First-principles data

Compound & Symmetry & System & Functional & Result \\
\hline
KBiRu$_{2}$O$_{6}$ (potassium bismuth ruthenium oxide) & No. 44 & -1.5% uniaxial strain along [001] & DFT (r2SCAN) & total magnetic moment per atom 0.40 μB per atom \\
Nb$_{3}$CP$_{2}$ & No. 164 & - & DFT (PBE) & DOS near E$_{F}$ (about ±0.2 eV) 0.521 states/eV per atom \\